With RPBE, we obtain for substitutional Cl on the Al site at the Σ3 (112)[1-10] symmetric tilt grain boundary of CsCl-type RhAl (0.87 nm² per solute atom) (remark: not checked against measurements) a solute segregation energy to the energetically preferred site from a substitutional site in bulk RhAl (negative if bound) of -0.78 eV.